Crystal, Functional, Remark, Energy of adsorption from the free atom (negative for stable adsorption) [eV]
W monomer on Cu(111) with a quarter of the first-layer atoms replaced by Mo, RPBE, "the same calculation in r2SCAN+rVV10 missed its lab check on metal adatoms; a lower site may have been missed; the adatom is metastable, as it's lower once it enters or rearranges the surface; the adatom is partly embedded, or the surface buckles under it; the added element's arrangement is assumed", -4.813
one adsorbed Ta atom on a (110)-oriented Mo substrate compressed by 3% along both in-plane directions, RPBE, the same calculation in r2SCAN+rVV10 missed its lab check on metal adatoms, -6.329
"Co/Cu(2 ML)/Ru(0001) (single adatom, pseudomorphic film)", r2SCAN+rVV10, this method missed its lab check on metal adatoms; the added element's arrangement is assumed, -3.140
single Co adatom on a 1-ML pseudomorphic Ru overlayer on Rh(111), GGA-PBEsol, the same calculation in r2SCAN+rVV10 missed its lab check on metal adatoms; the added element's arrangement is assumed, -4.991
a single Cr adatom on Nb(110), RPBE, the same calculation in r2SCAN+rVV10 missed its lab check on metal adatoms, -2.516